Within r²SCAN, a neutral Sb-on-Ge antisite (SbGe) in Au4GeSb3 (Pm-3m) (32 atoms per supercell) is found to have an average outward relaxation of the first-neighbor shell around the defect of 0.104 Å and a maximum displacement of a host atom from its unrelaxed position of 0.104 Å.
Within r²SCAN, a neutral N vacancy (next to 3 Ti and 3 V) in Hf2Ti2VN5 (R-3m) (40-atom cell) is found to have an average outward relaxation of the first-neighbor shell around the defect of 0.079 Å and a maximum displacement of a host atom from its unrelaxed position of 0.099 Å.
A neutral Ti vacancy (VTi) in Ba3Ti2PbO9 (Amm2) (30 atoms per supercell) was studied in PBEsol, where its average outward relaxation of the first-neighbor shell around the defect equals 0.146 Å and its maximum displacement of a host atom from its unrelaxed position equals 0.411 Å.
Within r²SCAN, a neutral Cu-on-Ga antisite (next to 6 Cu) in Hf2NiCu3Ga2 (P3m1) (32-atom cell) is found to have an average outward relaxation of the first-neighbor shell around the defect of -0.020 Å and a maximum displacement of a host atom from its unrelaxed position of 0.036 Å.
Within r²SCAN, a neutral Sc vacancy (VSc) (8-fold site) in Sc5Si3 (P63/mcm) (32 atoms per supercell) is found to have an average outward relaxation of the first-neighbor shell around the defect of 0.000 Å and a maximum displacement of a host atom from its unrelaxed position of 0.162 Å.
A neutral Ru vacancy (VRu) in RuPtNi2Al2 (P4mm) (24 atoms per supercell) was studied in r²SCAN, where its average outward relaxation of the first-neighbor shell around the defect equals -0.048 Å and its maximum displacement of a host atom from its unrelaxed position equals 0.093 Å.
A neutral Pd vacancy (VPd) in Sc3Pd2Ge4 (C2/m) (27 atoms per supercell) was studied in r²SCAN, where its average outward relaxation of the first-neighbor shell around the defect equals -0.154 Å and its maximum displacement of a host atom from its unrelaxed position equals 0.229 Å.
Within r²SCAN, a neutral N vacancy (VN) in BaPdN (P42/mmc) (24 atoms per supercell) is found to have an average outward relaxation of the first-neighbor shell around the defect of -0.139 Å and a maximum displacement of a host atom from its unrelaxed position of 0.139 Å.
Within r²SCAN, a neutral Co vacancy (VCo) (site 2 of 2) in BaCoO3 (R-3m) (30 atoms per supercell) is found to have an average outward relaxation of the first-neighbor shell around the defect of 0.192 Å and a maximum displacement of a host atom from its unrelaxed position of 0.241 Å.
Within r²SCAN, a neutral Sb vacancy (VSb) in La4SnSbSe2 (P2/m) (32 atoms per supercell) is found to have an average outward relaxation of the first-neighbor shell around the defect of 0.014 Å and a maximum displacement of a host atom from its unrelaxed position of 0.044 Å.
A neutral P vacancy (VP) (site 4 of 5) in In3Al3P5Sb (Cm) (36 atoms per supercell) was studied in r²SCAN, where its average outward relaxation of the first-neighbor shell around the defect equals -0.113 Å and its maximum displacement of a host atom from its unrelaxed position equals 0.590 Å.
A neutral Mn vacancy (VMn) in MnFePt2Ni4 (Pmm2) (32 atoms per supercell) was studied in r²SCAN, where its average outward relaxation of the first-neighbor shell around the defect equals -0.039 Å and its maximum displacement of a host atom from its unrelaxed position equals 0.086 Å.
A neutral O vacancy (next to 1 Sc and 1 Ti) in Ba3ScTi2O9 (P-3m1) (30-atom cell) was studied in PBEsol, where its average outward relaxation of the first-neighbor shell around the defect equals 0.243 Å and its maximum displacement of a host atom from its unrelaxed position equals 0.271 Å.
A neutral In vacancy (VIn) in InCoSb (F-43m) (24 atoms per supercell) was studied in r²SCAN, where its average outward relaxation of the first-neighbor shell around the defect equals 0.070 Å and its maximum displacement of a host atom from its unrelaxed position equals 0.092 Å.
Within r²SCAN, a neutral Hg-on-Zn antisite (HgZn) (site 4 of 4) in HgZn2SeTe2 (P3m1) (36 atoms per supercell) is found to have an average outward relaxation of the first-neighbor shell around the defect of 0.168 Å and a maximum displacement of a host atom from its unrelaxed position of 0.183 Å.
A neutral La vacancy in MgLaCu2Si2 (C2/m) (24-atom cell) was studied in r²SCAN, where its average outward relaxation of the first-neighbor shell around the defect equals -0.004 Å and its maximum displacement of a host atom from its unrelaxed position equals 0.122 Å.